First-principles data

* reaction 14 Al(CH3)2Cl(g) + TiF4(g) → Al3Ti(s) + 7 Al(CH3)Cl2(g) + 4 AlF(g) + 21 CH3(g): rev-vdW-DF2 (remark: this method missed its lab check, putting depositions too far uphill) ΔE$_{elec}$ of reaction 43.21 eV, Gibbs reaction energy at 200 °C, all gases at 1 bar each 30.68 eV, Gibbs reaction energy at 300 °C, all gases at 1 bar each 28.48 eV, Gibbs reaction energy at 400 °C, all gases at 1 bar each 26.30 eV
* the reaction Ru(C2H5)Cp(CO)2(g) + 16 H2O(g) → Ru(s) + 9 CO2(g) + 21 H2(g): rev-vdW-DF2 (remark: this method missed its lab check, putting depositions too far uphill) ΔE$_{elec}$ of reaction 6.65 eV, Gibbs reaction energy at 200 °C, all gases at 1 bar each -3.50 eV, Gibbs reaction energy at 300 °C, all gases at 1 bar each -4.85 eV, Gibbs reaction energy at 400 °C, all gases at 1 bar each -6.25 eV